Simulation summary

Calculations on Li2YScS4 (P2/m) with PBE0-1/3 yield a calculated bandgap of 3.95 eV. With TASK, we obtain for YInSi2O7 (No. 5) an electron effective mass m* of 0.57 m₀. With PET-MAD-S 1.6 (machine-learned potential), we obtain for Pd5Sn (No. 12) (remark: without LO-TO splitting) a highest optical phonon frequency at Γ of 200 1/cm. With PET-OMat-S (machine-learned potential), we obtain for In2GaAlP4 (Pm) a ΔEf of -0.35 eV atom⁻¹. Calculations on MgSeO4 (I-4) with r2SCAN meta-GGA yield a static dielectric constant of 3.6. Calculations on CsRbHCl (No. 160) (-0.8% (0001) biaxial strain) with HSE06 hybrid DFT yield a calculated bandgap of 4.21 eV. With DFT (PBEsol), we obtain for Li4BaAs2 (No. 166) an elastic stiffness constant C13 of 12.06 GPa, an elastic stiffness constant C33 of 85.97 GPa, an elastic stiffness constant C44 of 23.61 GPa, a Poisson's ratio (Hill) of 0.186, a longitudinal sound velocity vl (polycrystalline) of 4.568 km/s and a transverse elastic wave velocity in the polycrystal of 2.837 km/s. With DFT-LDA, we obtain for Cu3Zn (No. 139) an average volume per atom of 11.4 Å³ per atom.